Crystal; Symmetry; Functional; Enthalpy of formation [eV atom⁻¹]
WPbS2Se2; P3m1; r2SCAN+rVV10; -0.2
Li3MoO3F3; R3; DFT-r2SCAN; -2.8
zirconium aluminum boride Zr2AlB; R-3m; DFT-PBEsol; -0.4
Fe-Pt-Pd-Ni compound Fe2PtPd2Ni2; C2/m; MACE-MPA-0 (machine-learned potential); -0.1